Simulation summary

| compound | system | functional | remark | E$_{seg}$ vs. substitutional solute in bulk Al$_3$Sc (E$_{seg}$ < 0: segregation favored) [eV] |
|---|---|---|---|---|
| Al$_3$Sc (L12, Cu3Au structure type), Σ5 (310)[001] symmetric tilt GB, Ru on Sc site | solute at the Sc site with the most free volume, 1 atom per 1.06 nm² | r2SCAN meta-GGA | not checked against measurements | -0.08 |